Calculated properties

Compound  Space group  System  Theory  Remark  Result
GaPt₉Mg₂  P4/mmm  -  OFR2  -  average DOS within approximately ±0.4 eV of the Fermi level 0.729 states/eV per atom
In₃AgPtIrY₃  P3  iron substitutional on platinum (Fe_Pt), site fraction 1/6  DFT-r2SCAN  -  average DOS within approximately ±0.4 eV of the Fermi level 0.542 states/eV per atom; spin polarization P close to the Fermi level -4.13 %; total spin moment ms of the cell 2.632 Bohr magnetons; maximum site-projected spin moment 2.911 Bohr magnetons
Si₅C  P2/m  neutral silicon vacancy (V_Si) (site 3 of 5), 24-atom supercell  TM  -  average DOS within approximately ±0.4 eV of the Fermi level 0.190 states/eV per atom
BiSc₂S  R3̄m  chlorine substitutional on sulfur (Cl_S), site fraction 1/7  DFT-PBEsol  -  average DOS within approximately ±0.4 eV of the Fermi level 0.540 states/eV per atom
CuAl2-type Ta2Ni  I4/mcm  Al substituting for Ni, 1 in 8  DFT-PBEsol  -  average DOS within approximately ±0.4 eV of the Fermi level 0.913 states/eV per atom
Pb₃Zr₅P  P6₃/mcm  -  MS1  -  average DOS within approximately ±0.4 eV of the Fermi level 0.526 states/eV per atom
ZnFeSc₂B  C2/m  -  DFT-PBEsol  -  average DOS within approximately ±0.4 eV of the Fermi level 0.749 states/eV per atom; spin polarization P close to the Fermi level -15.67 %; maximum site-projected spin moment 0.452 Bohr magnetons
Pd₇Sr₃Si₂  C2/m  arsenic substitutional on silicon (As_Si), site fraction 1/6  DFT-PBEsol  -  average DOS within approximately ±0.4 eV of the Fermi level 0.400 states/eV per atom
FeSi  Pm-3m  Ag substituting for Fe, 12.5% Ag  r²SCAN+rVV10  doubtful  average DOS within approximately ±0.4 eV of the Fermi level 0.475 states/eV per atom
TaVW4  P4/mmm  neutral Ta-on-V antisite, 24-atom cell  AM05  -  average DOS within approximately ±0.4 eV of the Fermi level 0.471 states/eV per atom
Al₃Cu₂Sr  Cmcm  -  HISS  -  average DOS within approximately ±0.4 eV of the Fermi level 0.163 states/eV per atom
Cr₃Ti₃CN₅  P3m1  phosphorus substitutional on nitrogen (P_N) (site 1 of 5), site fraction 1/20  r²SCAN+rVV10  not the ground state  average DOS within approximately ±0.4 eV of the Fermi level 0.363 states/eV per atom; spin polarization P close to the Fermi level 33.57 %; total spin moment ms of the cell 32.47 Bohr magnetons; maximum site-projected spin moment 2.603 Bohr magnetons
ScZn2Ga  P4/mmm  Ge substituting for Ga, 12.5% Ge  DFT-r2SCAN  -  average DOS within approximately ±0.4 eV of the Fermi level 0.470 states/eV per atom
L12 Ru₃Nb  -  lutetium substitutional on niobium (Lu_Nb), site fraction 1/8  MS1  -  average DOS within approximately ±0.4 eV of the Fermi level 1.106 states/eV per atom
Mo₃TaSe₄Te₄  P1  -  DFT-HSE06  -  average DOS within approximately ±0.4 eV of the Fermi level 0.264 states/eV per atom
CoZr₂Ge₂  C2/m  hafnium substitutional on zirconium (Hf_Zr) (15-fold site), x_Hf = 12.5%  DFT-PBEsol  -  average DOS within approximately ±0.4 eV of the Fermi level 0.664 states/eV per atom